First-principles data

1. surface-hydroxylated m-HfO₂(1̄11) (2.3 OH_t and 2.3 OH_br per nm²), O atom (bonded to C and Hf) of intact adsorbed Hf(OMe)4, adsorbed at an areal density of 0.76/nm²: PBEsol ΔSCF on r2SCAN+rVV10 geometries (remark: its lab check passed, but had no case like this; a bond of the surface opens) O 1s core-level binding energy (CLBE, from the surface's pre-adsorption vacuum level, aligned to one measured peak) 536.70 eV, O 1s binding energy shift relative to the substrate peak 1.35 eV
2. OH-terminated amorphous Al₂O₃ (7.2 OH nm⁻²), surface O atom (bonded to 3 Al; accepting an H bond from O; 2.9 Å below the adsorbate-free surface's top heavy atom) beside intact adsorbed SiH2, adsorbed at an areal density of 0.90/nm²: HSE06 ΔSCF on r2SCAN+rVV10 geometries (remark: its lab check passed, but had no case like this; one small patch, and a learned potential made the glass; the surface is metastable, as it has a lower form; at best metastable, as a reacted form is lower; a bond of the surface opens) O 1s core-level binding energy (CLBE, from the surface's pre-adsorption vacuum level, aligned to one measured peak) 535.93 eV, O 1s binding energy shift relative to the substrate peak -0.06 eV
3. hydrogen-passivated Si₀.₅Ge₀.₅(100)-2×1 surface (one H on each dimer atom), O atom (bonded to 2 Si of the surface) of adsorbed atomic O, adsorbed at an areal density of 0.82/nm²: r2SCAN ΔSCF on r2SCAN+rVV10 geometries (remark: one random arrangement of the alloy; a bond of the surface opens) O 1s core-level binding energy (CLBE, from the surface's pre-adsorption vacuum level, aligned to one measured peak) 535.86 eV
4. dried amorphous SiO2, with strained, exposed Si and 1.4 free OH per nm², surface O atom (bonded to H and Si; donating an H bond to O; 2.5 Å below the adsorbate-free surface's top heavy atom) beside reacted CF3COOH (split into C2F3O2 (on Si) and H (on O)), coverage 0.69 per nm²: PBEsol ΔSCF on r2SCAN+rVV10 geometries (remark: its lab check passed, but had no case like this; one small patch, and a learned potential made the glass; the surface is metastable, as it has a lower form; other products may be lower) O 1s core-level binding energy (CLBE, from the surface's pre-adsorption vacuum level, aligned to one measured peak) 537.82 eV, O 1s binding energy shift relative to the substrate peak -0.35 eV
5. SiO2 on Si(001) under 1.5% biaxial compression, mean line of the regular O atoms inside the amorphous SiO2 in a stack: HSE06 ΔSCF (remark: one small model of the interface) O 1s binding energy relative to the Si valence band maximum, calibrated to one experimental peak 532.43 eV
6. adsorbate-free Ir (111) facet, O atom (bonded to 3 Ir of the surface) of reacted RuO4 (split into O3Ru (on Ir) and O (on Ir)), adsorbed at an areal density of 0.98/nm²: PBEsol ΔSCF on r2SCAN+rVV10 geometries (remark: its lab check passed, but had no case like this; other products may be lower) binding energy of the O 1s photoemission line (zero at the Fermi level, calibrated using one measured line) 530.53 eV
7. sandwich of non-crystalline HfO₂ between TiN(001) slabs (oxygen content raised by 5.2 atoms per nm²), O atom (bonded to 1 Ti at 1.74 Å and 1 Hf at 2.12 Å with an angle of 151°; 1.7 Å from the defect's centre; 1.9 Å into the amorphous HfO2 from the electrode's outer plane) at a Ti vacancy (in the electrode's outer plane) in a stack: LAK ΔSCF on r2SCAN geometries (remark: atoms' shifts narrowly missed their lab check; one small model of the interface; the stack has a lower, rebuilt form; atoms move off their sites; the oxide's binding energies are probably too high) oxygen 1s photoelectron binding energy Eb below the Fermi level, calibrated to one experimental reference line 529.37 eV
8. bare TiN (100) substrate, O atom (bonded to C, and to Ti of the surface; O-C 1.18 Å, O-surface Ti 2.25 Å; one of 2 alike) of intact adsorbed tricarbonyl(1,3-cyclohexadiene)ruthenium, adsorbed at an areal density of 0.86/nm²: PBEsol ΔSCF on r2SCAN+rVV10 geometries (remark: its lab check passed, but had no case like this) binding energy of the O 1s photoemission line (zero at the Fermi level, calibrated using one measured line) 533.31 eV
9. bare MgO (100) substrate, surface O atom (bonded to 5 Mg, and to Ga of the adsorbate; 0.2 Å above the adsorbate-free surface's top heavy atom) beside intact adsorbed GaMe3, adsorbed at an areal density of 0.71/nm²: r2SCAN ΔSCF on r2SCAN+rVV10 geometries (remark: its lab check passed, but had no case like this) O 1s core-level binding energy (CLBE, from the surface's pre-adsorption vacuum level, aligned to one measured peak) 534.43 eV, O 1s binding energy shift relative to the substrate peak 0.56 eV, initial-state component of the O 1s binding energy shift with respect to the substrate line 0.90 eV, O 1s final-state shift vs. the substrate line -0.34 eV
10. pristine anatase TiO₂(101), surface O atom (bonded to H and 2 Ti; donating an H bond to Br; level with the adsorbate-free surface's top heavy atom) beside reacted HBr (split into Br (on Ti) and H (on O)), adsorbed at an areal density of 0.86/nm²: HSE06 ΔSCF on r2SCAN+rVV10 geometries (remark: its lab check passed, but had no case like this; other products may be lower) O 1s core-level binding energy (CLBE, from the surface's pre-adsorption vacuum level, aligned to one measured peak) 537.24 eV, O 1s binding energy shift relative to the substrate peak 1.59 eV
11. Mo(110) with one threefold-site O atom per two top-layer Mo atoms (2×1 periodicity), surface O atom (bonded to 3 Mo, and to Si of the adsorbate; 0.3 Å above the adsorbate-free surface's top heavy atom) beside reacted SiMe3Cl (split into C3H9Si (on O) and Cl (on Mo)), adsorbed at an areal density of 0.89/nm²: PBEsol ΔSCF on r2SCAN+rVV10 geometries (remark: its lab check passed, but had no case like this; other products may be lower) binding energy of the O 1s photoemission line (zero at the Fermi level, calibrated using one measured line) 531.49 eV
12. Ru(0001) surface with a 1/4 ML p(2×2) oxygen adlayer in hcp hollow sites, O atom (bonded to C) of intact adsorbed CO, adsorbed at an areal density of 0.99/nm²: RPBE ΔSCF on r2SCAN+rVV10 geometries binding energy of the O 1s photoemission line (zero at the Fermi level, calibrated using one measured line) 531.81 eV